Zn2HfO4 in C2/m by r2SCAN meta-GGA -> calculated largest energy gap near the Fermi level 3.320 eV, calculated HOMO-LUMO gap 3.320 eV
rhombohedral Co2NiAl4 (11-20) in R3m, d_slab = 5.4 Å by DFT (PBEsol) -> total magnetic moment per atom 0.19 μB per atom
ScFeSi in P4/nmm, Os substituting for Fe, 1 in 8 by HSEsol -> DOS near E_F (about ±0.4 eV) 0.451 states/eV per atom
cubic TaTi3C4 in Pm-3m, neutral Ta vacancy, 32 atoms per supercell, pure elements as reference by rMS-RPBEl (remark: doubtful: it includes the strain energy of another functional's geometry) -> defect formation energy 7.74 eV
IrCo, (010) film, about 8 Å thick ({0001} on the underlying hexagonal axes), with Ru for the outermost Co by r2SCAN meta-GGA (remark: doubtful) -> work function φ 5.32 eV
tetragonal CaAlSi in I4_1md by DFT (PBEsol) -> DOS near E_F (about ±0.4 eV) 0.374 states/eV per atom
tetragonal Fe2Co5Ni2Si (110) in P4/mmm, d_slab = 3.5 Å by DFT (PBEsol) -> surface energy σ 2.56 J/m²
monoclinic TiGeO4 (001) in P2_1/c, d_slab = 9.8 Å by r2SCAN meta-GGA -> mean NN distance 1.842 Å, z_max − z_min of the slab's atomic positions 8.860 Å, shortest interatomic distance d_min 1.794 Å